{"formula": "AlSiP", "sg": "R3m", "xc": "WC", "remark": "doubtful: it includes the strain energy of another functional's geometry", "energy of formation [eV per atom]": -0.34}
{"formula": "MgZn8", "sg": "I4/mmm", "xc": "N12", "volume [Å³ per atom]": 15.0}
{"formula": "LaAu2Sn2", "sg": "I4/mmm", "xc": "MS0", "volume [Å³ per atom]": 24.0}
{"formula": "K2SeSO8", "sg": "P1", "xc": "PBE0", "remark": "doubtful: it relaxed to a cell whose proportions differ from the given one's by over 8%", "calculated band gap [eV]": 6.74}
{"formula": "Ca2ZnGa", "sg": "Fm-3m", "xc": "vdW-DF3-opt1", "energy of formation [eV per atom]": -0.41}
{"formula": "SrZn2O3", "sg": "Immm", "case": "(001) in-plane biaxial strain of -3%", "xc": "r²SCAN", "volume [Å³ per atom]": 12.0}
{"formula": "SrRu2GaAs", "sg": "I4mm", "xc": "PET-OMat-S (machine-learned potential)", "highest zone-centre vibration of the computed cell [cm⁻¹]": 271.7}
{"formula": "Mg4SSe3", "sg": "Pm-3m", "case": "uniaxial strain ∥ [110]: +1.6%", "xc": "mBJ", "calculated smallest direct gap [eV]": 2.788}
{"formula": "Rh2In3", "sg": "P-3m1", "xc": "HSE06", "density of states within about 0.2 eV of the Fermi level [states/eV per atom]": 0.533}
{"formula": "CuNiO2", "sg": "C2/m", "case": "(001) in-plane biaxial strain of +0.5%", "xc": "r²SCAN", "remark": "doubtful", "net moment [μB per atom]": 0.25}
{"formula": "Sr2SnPbBr8", "sg": "C2/m", "xc": "MS1", "mean electron mass [electron masses]": 0.75}
{"formula": "Ta2AlCo5", "sg": "C222", "case": "uniaxial strain ∥ [100]: +1.2%", "xc": "PBEsol", "lowest optical phonon at the zone centre (negative if imaginary) [cm⁻¹]": 85.47}